compound & space group & system & theory & remark & result \\
\hline
GaAl2B2N5 & Cm & uniaxially strained by +2% along [001] & SevenNet-l3i5 (machine-learned potential) & - & ΔE vs. the undeformed cell 3.168 meV/atom; uniaxial normal stress (compression negative) 5.876 GPa \\
ordered WS0.75Se1.25 & P3m1 & -1% biaxial strain parallel to (0001) & PBE+D3(BJ) & - & ΔE vs. the undeformed cell 3.313 meV/atom; mean in-plane stress σ∥ (positive = tensile) -2.697 GPa \\
potassium silver bromide (KAgBr2) & P-3m1 & -0.75% biaxial strain parallel to (0001) & CHGNet 0.3.0 (machine-learned potential) & - & ΔE vs. the undeformed cell 0.242 meV/atom; mean in-plane stress σ∥ (positive = tensile) -0.170 GPa \\
ordered Mg0.5Zn0.5O & R-3m & (0001) plane strained biaxially by +2.4%, remaining dimensions unchanged & CHGNet 0.3.0 (machine-learned potential) & - & ΔE vs. the undeformed cell 12.50 meV/atom; mean in-plane stress σ∥ (positive = tensile) 8.074 GPa \\
cubic Mo4GaSe8 & - & +0.8% biaxial strain parallel to (001) & PET-OMat-S (machine-learned potential) & - & ΔE vs. the undeformed cell 1.040 meV/atom; mean in-plane stress σ∥ (positive = tensile) 0.999 GPa \\
MgCd4O5 & Cm & +2% uniaxial strain along [010], other dimensions held & DFT-PBEsol & doubtful & ΔE vs. the undeformed cell 2.602 meV/atom \\
pyrochlore bismuth stannate & - & uniaxially strained by +2% along [001] & MACE-MPA-0 (machine-learned potential) & - & ΔE vs. the undeformed cell 3.419 meV/atom; uniaxial normal stress (compression negative) 3.927 GPa \\
chalcopyrite copper indium telluride & - & (110) plane strained biaxially by +2.25%, remaining dimensions unchanged & PBE+D4 & - & ΔE vs. the undeformed cell 10.23 meV/atom; mean in-plane stress σ∥ (positive = tensile) 2.268 GPa \\
CoNi2Si6 & Immm & +3% biaxial strain in the (001) plane & GFN1-xTB (tight binding) & - & ΔE vs. the undeformed cell 10.14 meV/atom; mean in-plane stress σ∥ (positive = tensile) 3.242 GPa \\
CoNi4Si10 & I4/mmm & -1% biaxial strain in the (001) plane & PET-OMat-S (machine-learned potential) & - & ΔE vs. the undeformed cell 1.149 meV/atom; mean in-plane stress σ∥ (positive = tensile) -1.386 GPa \\
TiGeSi & Fdd2 & +1.2% shear strain between [100] and [001] & PET-OMAD-S (machine-learned potential) & - & ΔE vs. the undeformed cell 0.577 meV/atom; shear stress 1.081 GPa \\
Ta-Nb-Ru-Co compound TaNbRu2Co2 & Imm2 & -1.5% strain along [010], no Poisson relaxation & MACE-MPA-0 (machine-learned potential) & - & ΔE vs. the undeformed cell 4.033 meV/atom; uniaxial normal stress (compression negative) -6.183 GPa \\